At the r²SCAN+rVV10 level, KNaS3 (space group Cmc21) shows a formation energy of -0.9 eV per atom. According to r²SCAN+rVV10, Pt2InS3 (space group P-3m1) has a formation energy of -0.5 eV per atom. At the r²SCAN+rVV10 level, MnTi4S8 (space group P-3m1) shows a formation energy of -1.5 eV per atom. According to r2SCAN meta-GGA, LiPrTiO4 (space group P4/nmm) has a formation energy of -3.3 eV per atom.